Computed values

## WMo4S5Se5 in Cm, two-dimensional crystal, 2-layer slab
HSE06+D3(BJ) results
remark: doubtful
electron affinity: 4.2 eV

## ScSnTe in P4/nmm, Ti-for-Sc substitution (Ti_Sc), site fraction 1/8
r2SCAN+SOC results
substitution energy: 1.3 eV